Calculated properties

Within MACE-MPA-0 (machine-learned potential), K3Cd2Cl7 in I4/mmm (-0.75% biaxial strain in the (100) plane) is found to have a volume of 30.2 Å³/atom.